r2SCAN meta-GGA gives BaGdCl5 in C2/c a maximum atom-resolved spin moment of 6.995 μB. DFT (PBEsol) gives Hf4AuZnN2 in P-6m2 an E_form of -1.10 eV atom⁻¹.